Cu2TlTe2 (I4/mmm) | PBE | DOS near EF (about ±0.2 eV): 0.324 states/eV per atom
yttrium(III) phosphide (Fm3̄m), (0 0 1) facet, 11.2 Å film | PBE+SOC | DOS near EF (about ±0.2 eV): 0.083 states/eV per atom
SrCu₂O₃ (Cmmm), (1 0 0) facet, 3.9 Å film | LDA | DOS near EF (about ±0.2 eV): 0.560 states/eV per atom
palladium, (1 1 1) facet, 17.9 Å film | revPBE | DOS near EF (about ±0.2 eV): 2.211 states/eV per atom